Calculated properties

At the HSE06 level, a Sn_Sb center in Pd3Ca2Sb (No. 194) (site fraction 1/6) (remark: doubtful: it includes the strain energy of another functional's geometry) shows a substitution energy of 0.4 eV.
According to MACE-MPA-0 (machine-learned potential), a Si_As center in GaNi7As2 (No. 139) (site fraction 1/10) has a substitution energy of -0.5 eV.
According to PBEsol, a Nb_Pt center in L12 Ni3Pt (No. 221) (site fraction 1/8) has a substitution energy of -0.7 eV.
At the PBEsol level, a Sn_In center in In2Hf (No. 123) (site fraction 1/16) shows a substitution energy of -0.4 eV.
According to GAM, a Ta_Y center in Ag6YMg (No. 12) (site fraction 1/4) (remark: doubtful: it includes the strain energy of another functional's geometry) has a substitution energy of 2.8 eV.
According to r²SCAN, Sb substituting for Te in ZrOTe (P4/nmm) (1 in 8) (remark: doubtful: it includes the strain energy of another functional's geometry) has a substitution energy of 1.5 eV.
According to HSE06, an I_Te center in Y2Se2Te (No. 71) (site fraction 1/7) has a substitution energy of 0.7 eV.
According to r²SCAN, a Nb_Hf center in TiHfGe (No. 129) (site fraction 1/8) has a substitution energy of 0.5 eV.
According to HSE06, a Sn_As center (site 1 of 6) in Ga3In5As8 (No. 25) (site fraction 1/16) (remark: doubtful: it includes the strain energy of another functional's geometry) has a substitution energy of 1.8 eV.
According to PBEsol, Si substituting for P in H6PNO4 (I-42d) (1 in 4) (remark: doubtful: the cell's symmetry or starting geometry may have kept it from a lower structure) has a substitution energy of 1.5 eV.
According to HSE06, a Ni_Au center in InAuPd2 (No. 123) (site fraction 1/8) has a substitution energy of 0.7 eV.
According to PBEsol, a B-on-Zn substitution in cubic zinc peroxide (on 1 of 8 sublattice sites) has a substitution energy of 0.0 eV.
At the MACE-MPA-0 (machine-learned potential) level, a Sn_As center (site 1 of 3) in Cu3AuBa2As4 (No. 21) (site fraction 1/12) shows a substitution energy of 0.4 eV.
At the SCAN level, Rh substituting for Si in Co2HfSi2 (I4/mmm) (1 in 10) (remark: doubtful: it includes the strain energy of another functional's geometry) shows a substitution energy of 1.9 eV.
According to PBEsol, a B_C center (next to 3 Ti and 3 W) in Ti2WZr2C5 (No. 160) (site fraction 1/20) has a substitution energy of -0.1 eV.
According to LDA, Ge substituting for As in Sc4AsS4 (I4/m) (1 in 4) (remark: doubtful: it includes the strain energy of another functional's geometry) has a substitution energy of 1.6 eV.
At the r²SCAN level, Zn substituting for Ga in YGaAl2N4 (Pm) (1 in 4) shows a substitution energy of 2.3 eV.
According to PET-OMat-S (machine-learned potential), a Ge_Pt center in Cu3Au-type Pt3Mn (site fraction 1/24) has a substitution energy of -0.4 eV.
At the r2SCAN+rVV10 level, a Br_Cl center in teepleite (Na2H4BO4Cl) (site fraction 1/4) shows a substitution energy of 0.5 eV.
At the HSE06 level, Ge substituting for Si in Nb5Si2P (Fmmm) (1 in 8) shows a substitution energy of 0.7 eV.
According to PBEsol, a Sn_As center in Ga4P2AsSb (No. 6) (site fraction 1/4) (remark: doubtful) has a substitution energy of 1.2 eV.
At the PBEsol level, a S_O center (4-fold site) in MoLa2O6 (No. 142) (site fraction 1/24) shows a substitution energy of 4.3 eV.
At the optPBE-vdW level, a Cd_Zn center in B3 ZnO (site fraction 1/16) shows a substitution energy of 1.1 eV.
At the SevenNet-l3i5 (machine-learned potential) level, a Br_O center (site 1 of 3) in ZnSr2O3 (No. 62) (site fraction 1/24) shows a substitution energy of 2.6 eV.